SrAgTeF(100) surface (P4/nmm, tetragonal), 6.4 Å thick layer; hybrid DFT (HSE06); calculated E_gap: 1.16 eV
Sc-Ga-Al compound ScGaAl (Pnma, orthorhombic), (100) surface plane, 9.9 Å thick layer; BEEF-vdW; workfunction: 3.06 eV
SrNi2F6 (P-31m); DFT (PBEsol); bulk modulus B0: 78 GPa
MgYPd5P2 (P4/mmm), neutral Mg vacancy, 36-atom cell; TM; density of states within about 0.4 eV of the Fermi energy: 0.275 states/eV per atom
magnesium manganese germanide (MgMnGe) (P4/nmm, tetragonal), (100) surface plane, 9.6 Å thick layer; DFT (r2SCAN); density of states within about 0.2 eV of the Fermi energy: 0.488 states/eV per atom; spin polarization near EF: -21.82 %; largest local magnetic moment (spin contribution): 3.519 Bohr magnetons
strontium palladium silicide (SrPd4Si2) (P42/mnm, tetragonal), neutral Sr vacancy, 28 atoms/cell; DFT (PBEsol); density of states within about 0.4 eV of the Fermi energy: 0.423 states/eV per atom
Ca-Zn-Al-Sn compound Ca3ZnAl3Sn2 (P31m, trigonal); hybrid DFT (HSE06); density of states within about 0.4 eV of the Fermi energy: 0.290 states/eV per atom
TaNbO4F2 (Imm2, orthorhombic); DFT (r2SCAN); calculated E_gap: 2.67 eV